Relaxed structures from a DFT study of P on Te's site in ZnTe (F-43m)

They can include metastable forms, forms that only their symmetry keeps from distorting, and reference structures, such as a clean host or a free molecule. Many lattices were held, and may come from another functional. Learned potentials proposed many of the starting structures, and made any amorphous part.

A supercell with the defect (1 P, 31 Te and 32 Zn atoms, charge -1), relaxed in HSE06:
64
Lattice="0 0 12.2279 0 12.2279 0 -12.2279 0 0" pbc="T T T"
Zn -6.094 0.02 0.014
Zn -6.089 6.112 0.002
Zn -3.056 9.145 0.002
Zn -9.191 9.151 0.013
Zn -2.874 3.24 0.183
Zn -0.182 5.932 0.183
Te -10.735 1.564 1.546
Te -4.548 1.563 1.514
Te -7.641 4.583 1.531
P -1.528 4.586 1.528
Te -10.734 7.606 1.514
Te -7.64 10.697 1.532
Te -1.527 10.698 1.531
Te -4.545 7.602 1.554
Zn -0.184 3.241 2.873
Zn -2.874 5.931 2.874
Zn -9.194 0.022 3.04
Zn -6.096 9.151 3.043
Zn -3.06 0.022 3.056
Zn -6.094 3.059 3.056
Zn -9.193 6.116 3.056
Zn -0.002 9.151 3.056
Te -7.644 1.531 4.583
Te -1.512 1.564 4.55
Te -10.735 4.569 4.551
Te -4.548 4.601 4.551
Te -7.639 7.636 4.586
Te -1.545 7.605 4.552
Te -10.702 10.7 4.584
Te -4.581 10.696 4.586
Zn -6.114 0.005 6.109
Zn -0.019 0.022 6.092
Zn -9.194 3.075 6.092
Zn -3.06 3.058 6.093
Zn -6.094 6.101 6.095
Zn -0.002 6.116 6.092
Zn -9.176 9.17 6.11
Zn -3.045 9.151 6.095
Te -10.702 1.53 7.643
Te -4.581 1.529 7.646
Te -7.64 4.583 7.646
Te -1.527 4.583 7.644
Te -10.701 7.636 7.646
Te -4.578 7.634 7.647
Te -7.64 10.696 7.646
Te -1.527 10.697 7.646
Zn -9.176 0.004 9.173
Zn -3.045 0.02 9.191
Zn -6.096 3.071 9.191
Zn -0.002 3.059 9.192
Zn -9.191 6.101 9.191
Zn -3.056 6.112 9.197
Zn -6.111 9.168 9.175
Zn -0.015 9.152 9.191
Te -7.639 1.529 10.706
Te -1.545 1.563 10.737
Te -10.734 4.601 10.737
Te -4.545 4.56 10.741
Te -7.639 7.634 10.708
Te -1.503 7.602 10.741
Te -10.701 10.696 10.706
Te -4.578 10.695 10.709
Zn -0.002 0.022 12.227
Zn -9.193 3.058 12.226

A supercell with the defect (1 P, 31 Te and 32 Zn atoms, charge -1), relaxed in PBEsol:
64
Lattice="0 0 12.2279 0 12.2279 0 -12.2279 0 0" pbc="T T T"
Zn -6.094 0.02 0.013
Zn -6.088 6.112 0.003
Zn -3.055 9.145 0.003
Zn -9.191 9.151 0.012
Zn -2.874 3.24 0.183
Zn -0.182 5.932 0.183
Te -10.737 1.566 1.544
Te -4.547 1.564 1.515
Te -7.641 4.583 1.532
P -1.528 4.587 1.528
Te -10.735 7.604 1.514
Te -7.639 10.696 1.532
Te -1.527 10.698 1.532
Te -4.542 7.598 1.556
Zn -0.185 3.242 2.873
Zn -2.874 5.931 2.874
Zn -9.195 0.023 3.038
Zn -6.096 9.152 3.043
Zn -3.061 0.022 3.056
Zn -6.095 3.059 3.055
Zn -9.193 6.117 3.055
Zn -0.003 9.152 3.055
Te -1.514 1.566 4.548
Te -10.737 4.57 4.548
Te -4.547 4.6 4.55
Te -7.644 1.531 4.583
Te -7.638 7.636 4.586
Te -1.543 7.604 4.55
Te -10.703 10.701 4.583
Te -4.58 10.695 4.586
Zn -6.115 0.006 6.109
Zn -0.021 0.023 6.091
Zn -9.195 3.077 6.091
Zn -3.061 3.058 6.092
Zn -6.094 6.101 6.094
Zn -0.003 6.117 6.092
Zn -9.177 9.171 6.109
Zn -3.046 9.151 6.094
Te -10.703 1.531 7.642
Te -4.58 1.528 7.647
Te -7.64 4.582 7.646
Te -1.527 4.583 7.644
Te -10.701 7.635 7.647
Te -4.576 7.632 7.648
Te -7.64 10.696 7.647
Te -1.526 10.696 7.646
Zn -9.177 0.005 9.172
Zn -3.046 0.02 9.192
Zn -6.096 3.072 9.191
Zn -0.003 3.059 9.191
Zn -9.191 6.102 9.191
Zn -3.056 6.112 9.197
Zn -6.112 9.167 9.175
Zn -0.016 9.152 9.19
Te -7.638 1.528 10.707
Te -1.543 1.564 10.738
Te -10.735 4.6 10.738
Te -4.542 4.558 10.744
Te -7.638 7.632 10.71
Te -1.502 7.598 10.743
Te -10.701 10.695 10.707
Te -4.576 10.694 10.711
Zn -0.003 0.022 12.225
Zn -9.193 3.059 12.225

A supercell with the defect (1 P, 31 Te and 32 Zn atoms, charge -1), relaxed in RPBE:
64
Lattice="0 0 12.2279 0 12.2279 0 -12.2279 0 0" pbc="T T T"
Zn -6.094 0.02 0.013
Zn -6.088 6.113 0.002
Zn -3.056 9.144 0.002
Zn -9.191 9.152 0.013
Zn -2.873 3.241 0.184
Zn -0.182 5.93 0.184
Te -10.738 1.566 1.548
Te -4.546 1.565 1.511
Te -7.641 4.583 1.531
P -1.528 4.586 1.528
Te -10.736 7.604 1.511
Te -7.64 10.696 1.532
Te -1.527 10.698 1.531
Te -4.542 7.598 1.56
Zn -0.185 3.242 2.872
Zn -2.873 5.93 2.874
Zn -9.195 0.023 3.038
Zn -6.096 9.152 3.042
Zn -3.061 0.022 3.056
Zn -6.095 3.059 3.056
Zn -9.193 6.117 3.056
Zn -0.002 9.152 3.056
Te -1.509 1.566 4.548
Te -10.738 4.566 4.548
Te -4.546 4.604 4.549
Te -1.547 7.603 4.55
Te -7.644 1.531 4.583
Te -7.639 7.636 4.586
Te -10.702 10.7 4.584
Te -4.58 10.696 4.586
Zn -6.115 0.006 6.109
Zn -0.021 0.023 6.092
Zn -9.195 3.077 6.091
Zn -3.061 3.058 6.092
Zn -6.094 6.101 6.095
Zn -0.003 6.117 6.092
Zn -9.177 9.171 6.11
Zn -3.046 9.151 6.095
Te -10.702 1.531 7.642
Te -4.58 1.528 7.646
Te -7.64 4.582 7.646
Te -1.527 4.583 7.645
Te -10.7 7.636 7.646
Te -4.576 7.632 7.649
Te -7.64 10.696 7.646
Te -1.527 10.696 7.646
Zn -9.177 0.005 9.172
Zn -3.046 0.02 9.191
Zn -6.096 3.072 9.19
Zn -0.002 3.059 9.191
Zn -9.191 6.101 9.191
Zn -3.056 6.112 9.198
Zn -6.112 9.168 9.174
Zn -0.016 9.152 9.19
Te -7.639 1.528 10.706
Te -1.547 1.565 10.739
Te -10.735 4.604 10.739
Te -4.542 4.555 10.744
Te -7.638 7.633 10.709
Te -1.498 7.598 10.744
Te -10.701 10.696 10.706
Te -4.576 10.694 10.71
Zn -0.003 0.022 12.225
Zn -9.193 3.058 12.225
